Calculated properties

## free-standing (101) slab of polar orthorhombic (Pca21) ZrO₂ with 8 cation layers, polar axis c, with 2 × (F⁻ added on the positive face and O replaced by F on the negative face) per 37 Å² cell
HSE06 on r2SCAN+rVV10 geometries results
remark: this method missed its lab check; the k-mesh can miss a band edge
depth of the bulk valence band maximum below the vacuum level of the positive polar face: 8.37 eV
ionization energy from the bulk VBM at the negative polar surface: 6.49 eV

## cleavage of the Si–N bond by aqueous F⁻ in the Si(CH₂SiH₃)(OH)₂-NHSiH₃ cluster model of SiCN, 3 further explicit waters, etchant at 1 mol/L, associative path
LC-ωPBE-D3(BJ)/SMD//B3LYP-D4 results
remark: this method missed its lab check; the change with temperature is unreliable; ωB97M-V's Si-N barriers are far below those from measured etch rates
decadic logarithm of the Eyring–Polanyi rate per bond in s⁻¹ at 80 °C with etchant at 1 mol dm⁻³: -1.8

## α-PbO₂-type TiO₂ with 1 In and 1 Ta both substituting for Ti per 8 formula units, lowest arrangement found, stress-free
r2SCAN+rVV10 results
remark: this method missed its lab check; these methods wrongly put other TiO2 phases below rutile; the α-PbO2-type cell's phonons weren't tested
E − E_rutile: -48.3 meV per formula unit

## Nb in Im3̄m, solute Ti atoms
RPBE on r2SCAN geometries results
remark: the same calculation in r2SCAN missed its lab check on differences between solutes
equilibrium E_a for diffusion via vacancies, from the ground-state site: 3.04 eV

## O vacancy occupied by a single H atom in amorphous In-Ga-Zn-O (In:Ga:Zn = 2:1:2), mean over sites
DD-PBE0 results
remark: a learned potential made the glass; not checked against measurements
smallest activation energy for an elementary H jump between metal cations, charge state +1: 1.76 eV

## bare Ru(0001) versus amorphous SiO2 with 4.1 OH per nm², initial uptake of triethylaluminium after the inhibitor aniline (100 Pa; a full layer wherever it stays), precursor at 10 Pa
transition-state theory on rev-vdW-DF2//r2SCAN+rVV10 (no better than guessing on published processes) results
remark: this method missed its lab check on sticking probabilities; first steps on ideal surfaces, not a film's selectivity; one patch of a glass that a learned potential made; the limits are for a further step that takes 1 s or no time; the slab has a lower form; this approach missed its lab check on selectivity; uptake on Ru(0001) is rough
lower bound on the base-10 logarithm of the uptake rate on Ru(0001) relative to SiO₂ at 350 °C: -1.8
upper limit of the common logarithm of the uptake rate on Ru(0001) divided by that on SiO₂, 350 °C: 0.1

## Sr2Pb3 in P4/mbm, r2SCAN structure
r²SCAN results
v_F (Fermi-surface average): 6.74 ×10⁵ m/s

## an isolated pair of neutral Li and Hf atoms, lowest electronic state found, relative to the separate atoms
scalar-relativistic MP2 results
remark: not checked against measurements; lacks spin-orbit coupling, which matters here; less sure, as one determinant describes the pair poorly
V(r = 2.4 Å): -0.193 eV

## Al-terminated NiAl(100) with one Ni atom replaced by Al at a depth of 1.4 Å
RPBE on rescaled rev-vdW-DF2 geometries results
remark: the same calculation in rev-vdW-DF2 missed its lab check on pure metals; the clean slab may be magnetic
reaction energy for substituting Al for Ni, consuming solid Al and forming ferromagnetic solid Ni: 1.53 eV

## solid Ni(C7H14NS2)2 (C7H14NS2 has SMILES CCCCN(CC)C(=S)[S-]), molecular crystal, space group P21/c, 2 formula units per primitive cell
r2SCAN+rVV10//rev-vdW-DF2 results
remark: the same calculation in rev-vdW-DF2 missed its lab check on differences between like compounds; melting and decomposition are ignored; a very soft mode may overstate the entropy and pressure
log10(p_vap/Pa) at 25 °C: -12.6
log10(p_vap/Pa) at 200 °C: -0.2
log10(p_vap/Pa) at 250 °C: 1.8
log10(p_vap/Pa) at 300 °C: 3.4
sublimation temperature at 1 Torr vapor pressure: 533 K

## zinc-blende InP, B diffusing interstitially, path: the lowest for long-range travel, charge +1
PBEsol results
remark: a rival form or path lies close; the same calculation in r2SCAN missed its lab check
ΔV_m (> 0 if the migration barrier rises under compression): -3.2 Å^3
strain derivative of the migration barrier for biaxial strain in the (001) plane (tensile positive), minimum over orientations: -13 meV/%
biaxial strain sensitivity of the activation energy for migration, (001) plane, tension positive, signed maximum over orientations: 61 meV/%
min. dE_m/dε over orientations (uniaxial stress ∥ [110], tensile ε > 0): -6 meV/%
maximum strain derivative of the migration barrier over orientations, uniaxial stress along [110] (tensile strain positive): 51 meV/%

## solid C5H10Si (SMILES C#C[Si](C)(C)C), molecular crystal, space group P21, 6 formula units per primitive cell
rev-vdW-DF2 results
remark: this method missed its lab check on differences between like compounds; probably too high, as the crystal has no thermal expansion or disorder
solid-to-vapor entropy change at 1 bar and 298 K: 165 J/(mol K)

## rutile TiO2 with 1 Sn for Ti in 8 formula units, (101) film clamped to the lattice of RuO2, space group P-1, the ideal rutile cell's axes, single domain at 0 K and fixed strain
r2SCAN+rVV10 with PBEsol's Born charges and ε∞ results
remark: this method missed its lab check; a very soft mode makes the permittivity uncertain normal to the film; functionals disagree on whether it's polar; for one orientation of the dopants; undoped rutile TiO2 comes out much too soft
average static dielectric constant: 416
static relative permittivity along the film normal: 550
static relative permittivity along the a axis: 640
static ε_r along b: 363
static dielectric tensor component ε_cc: 245

## ZrN in Fm3̄m, vacancy-mediated migration of Al, on N's site, paired with a vacancy of N
optB86b-vdW on r2SCAN geometries results
remark: not checked against measurements
vacancy–solute binding energy, positive for attraction: 0.24 eV

## Si(111):F (1 F per top Si), etch step (*Si)3SiF + H2O(g) → (*Si)2SiF(OH) + *SiH (H2O breaking the Si-Si back bond), 1.15 nm² cell
HSE06-D3(BJ)//r2SCAN+rVV10 results
remark: not checked against measurements
energy of adsorption before reaction (negative = favourable): -0.18 eV
product energy relative to the separated reactants: -0.16 eV

## Ru in P6₃/mmc, C diffusing interstitially, in the slowest direction, within the (001) plane
r2SCAN+rVV10 + harmonic transition-state theory on rescaled r2SCAN geometries and vibrations results
remark: the same calculation in r2SCAN missed its lab check on diffusivities
common logarithm of the diffusion constant in m² s⁻¹ at 100 °C: -27.7
common logarithm of the diffusion constant in m² s⁻¹ at 400 °C: -18.1
common logarithm of the diffusion constant in m² s⁻¹ at 800 °C: -13.6
activation energy for diffusion from the Arrhenius slope at 400 °C: 1.60 eV
log₁₀ of the diffusivity prefactor in m²/s at 400 °C: -6.1